La6In2Sb (P-62m, no. 189) was studied in HSE06 hybrid DFT, where its calculated band gap equals 0.00 eV.

YNb2Ru3 (110) (P4/mmm, no. 123) (8.9 Å thick film) was studied in PET-OMAD-S (machine-learned potential), where its surface energy equals 1.92 J/m2.

Ti6MoCo5 (001) (Immm, no. 71) (6.3 Å thick film) was studied in MACE-MPA-0 (machine-learned potential), where its surface energy equals 2.08 J/m2.

Within HSE06 hybrid DFT, a neutral vacancy on the Si sublattice (4-fold site) in Ta2RuNiSi2 (R3m, no. 160) (24-atom supercell) is found to have a calculated widest gap near the Fermi level of 0.223 eV and a calculated gap between filled and empty levels of 0.223 eV.

Within r²SCAN+rVV10, the (100) surface of Sr2IrNiO6 (I4/m) (10.9 Å film) (remark: doubtful: it includes the strain energy of another functional's geometry) is found to have a surface energy of 1.74 J/m2.

A Ru-on-Au substitution in purple gold (AuAl2) (site fraction 1/8) was studied in DFT (PBEsol), where its substitution energy equals 0.39 eV.

Within HSE06 hybrid DFT, the (110) surface of HoOH (F-43m) (3.7 Å film) is found to have a calculated band gap of 4.29 eV.

Within PET-OMat-S+D3(BJ) (machine-learned potential), a Zn-on-Ga substitution in In3Ga2P2Sb3 (C2, no. 5) (site fraction 1/6) is found to have a substitution energy of 0.43 eV.

A neutral H interstitial in Sr3PdGa3 (P-1) (28-atom cell) was studied in r²SCAN+SOC, where its density of states within about 0.4 eV of the Fermi level equals 0.640 states/eV per atom.

A Bi-on-S substitution (next to 3 Mo) in WMoS4 (P-6m2, no. 187) (site fraction 1/16) was studied in r²SCAN+D3(BJ), where its net spin moment of the cell equals 0.974 μB and its largest spin moment on one atom equals 0.185 μB.

Within r²SCAN+rVV10, a neutral vacancy on the Pt sublattice (site 1 of 3) in Sn2Pt3S3Se7 (P3m1, no. 156) (vs. pure elements, 45 atoms/cell) is found to have a formation energy of 4.11 eV.

Within DFT (PBEsol), AlSnS2 (100) (I4/mcm, no. 140) (15.6 Å thick film) is found to have a surface energy of 0.12 J/m2.

Sn3AsTe2 (C2/m, no. 12) was studied in r2SCAN meta-GGA, where its density of states within about 0.2 eV of the Fermi level equals 0.452 states/eV per atom.

Ti2Ni2Al (100) (P4/mbm, no. 127) (10.1 Å thick film) was studied in r2SCAN meta-GGA, where its work function equals 3.84 eV.

Within r2SCAN meta-GGA, the (111) surface of ScRh3 (Pm-3m) (4.5 Å film) is found to have a calculated band gap of 0.00 eV.

Ti5PdSb2 (C2/c, no. 15) was studied in r²SCAN+SOC, where its density of states within about 0.4 eV of the Fermi level equals 1.115 states/eV per atom.

RbCrI3 (100) (C2/m, no. 12) (13.6 Å thick film) was studied in DFT (PBEsol), where its work function equals 3.59 eV.

Zn substituting for Ta in NiTa2O6 (P42/mnm) (1 in 8) was studied in B3PW91, where its calculated widest gap near the Fermi level equals 0.691 eV, its calculated gap between filled and empty levels equals 0.000 eV, its net spin moment of the cell equals 5 μB and its largest spin moment on one atom equals 1.443 μB.

Within B1WC, the neutral H interstitial in ScGe2TaO8 (I-4m2, no. 119) (24-atom supercell) is found to have a calculated widest gap near the Fermi level of 4.040 eV, a calculated gap between filled and empty levels of 0.748 eV and a net spin moment of the cell of 0.998 μB.

Within DFT (PBEsol), VGeO4 (I4_1md, no. 109) is found to have a volume of 9.6 Å³/atom.

Within DFT (PBEsol), Ti3TaIn2C2 (P3m1, no. 156) (remark: without LO-TO splitting) is found to have a highest zone-center phonon of 667 cm-1.

An Ag-on-Zn substitution in La3Zn2Ga (P4/mmm, no. 123) (site fraction 1/8) was studied in r²SCAN+SOC, where its substitution energy equals 0.12 eV.

GaAl2N3 (100) (C2/m, no. 12) (18.5 Å thick film) was studied in HSEsol, where its ionization potential equals 5.33 eV.

Within v2-sregTM, ZrInSn (001) (Cmcm, no. 63) (4.2 Å thick film) is found to have a work function of 4.12 eV.